Calculations on TiTaRuCu (F-43m) (at 6 GPa) with GGA-PBE yield a unit-cell edge length a of 6.184 Å, a theoretical density of 11.05 g/cm3, a nearest-neighbor distance averaged over all atoms of 2.678 Å, a shortest Cu nearest-neighbour distance of 2.678 Å, a longest Cu–neighbour distance in the first coordination sphere of 2.678 Å and a relative change in volume ΔV/V0 of -2.883 %.